formula, space group, case, method, remark, result
Mo2C, Pbcn, interstitial Be, r2SCAN, -, net Bader charge of beryllium 1.09 e; local magnetic moment on Be 0 Bohr magnetons; V_rel 7.0 Å3; closest Be-C contact 1.98 Å; closest Be-Mo contact 2.19 Å
bromellite (BeO), -, "F_O-V_O, charge state -1", r2SCAN, leaves out electrons in basins with no nucleus, Bader charge of one Be atom 4.2 Å from the defect center 1.72 e
hexagonal GaN, -, "As_N-Be_i, charge +2, atom: Be with 3 N at 1.71 Å and 6 Ga at 2.27 to 2.59 Å, part of the defect", r2SCAN, -, ground-state Bader charge of Be 1.68 e